At the r2SCAN level, Hg_Cd (next to 3 S and 1 Se) in rhombohedral Cd6S4SeTe [R3, No. 146] (substituted fraction x = 1/12) shows a length of lattice vector a of 7.394 Å, a lattice parameter c of 20.90 Å, a mean distance between the dopant and its 4 nearest neighbours of 2.635 Å and a relative change in mean atomic volume of 0.245 %.

According to HSE06, In_Al in orthorhombic AlAs4B2Ga [Amm2, No. 38] (substituted fraction x = 1/4) (remark: doubtful: it includes the strain energy of another functional's geometry) has a substitution energy of 1.18 eV.

At the PBEsol level, Ag substituting for Hg in HgZn2Te3 [C2] (1 in 4) shows a theoretical energy separation between the highest filled and lowest empty states of 0.000 eV.

According to r2SCAN, a slab cut parallel to the (001) plane of GeTe2 (with a thickness of about 12 Å) has a theoretical min. direct gap of 0.679 eV.

At the PBEsol level, Cu_Nb in tetragonal Nb4O5 [P4_2/nmc, No. 137] (substituted fraction x = 1/16) shows an electronic DOS in a window of about ±0.4 eV centered on the Fermi energy of 0.350 states/eV per atom.

According to r2SCAN, Cu_Mn (site 1 of 4) in cubic Mn [I-43m, No. 217] (substituted fraction x = 1/29) (remark: doubtful) has an electronic DOS in a window of about ±0.4 eV centered on the Fermi energy of 0.829 states/eV per atom, a spin polarization P close to the Fermi level of -3.91 %, a net spin magnetic moment per cell of 23 μ_B and a maximum site-projected spin moment of 3.964 μ_B.

At the PBEsol level, the (11-20) surface of Ca2NBr [R-3m] (3.7 Å film) shows an ionisation energy of 2.95 eV.

At the r2SCAN level, Mo_Al^× in trigonal Al2MoO9Sr3 [P-3m1, No. 164] (45-atom host supercell) shows a net spin magnetic moment per cell of 3 μ_B.

According to vdW-DF-cx, monoclinic Mo8Pt3W [P2/m, No. 10] has an electronic DOS in a window of about ±0.4 eV centered on the Fermi energy of 0.851 states/eV per atom.

At the LDA level, the trigonal AgCl6CsSn(11-20) surface [P312, No. 149] (d_slab = 6.8 Å) (remark: doubtful: it includes the strain energy of another functional's geometry) shows a surface energy γ of 0.27 J/m^2.

According to HISS+SOC, the (11-20) surface of CsTiO6I [P312] (5.2 Å film) has a theoretical min. direct gap of 5.075 eV.

At the PBEsol level, a neutral Pt vacancy (site 2 of 3) in Pt5Al [P4/mmm] (54-atom cell, Al-rich) shows a defect formation energy of 1.02 eV.

According to LDA, orthorhombic BrCl5KRbTi [Imm2, No. 44] has a theoretical band gap E_g of 1.76 eV.

At the r2SCAN level, a neutral Cl vacancy (site 2 of 2) in Mn2Cl2BrI [Cm] (24-atom cell, from the pure elements) (remark: doubtful: it includes the strain energy of another functional's geometry) shows a defect formation energy of 3.98 eV.

At the r2SCAN level, a neutral Se vacancy (site 2 of 2) in Sc4GeSe3 [I4/mmm] (32-atom cell) shows an average outward breathing displacement of the defect's nearest neighbours of 0.008 Å and a largest displacement of a host atom of 0.048 Å.

According to WC, orthorhombic BCa2FN2 [Pnma, No. 62] (remark: doubtful: it includes the strain energy of another functional's geometry) has an E_f of -2.11 eV atom⁻¹.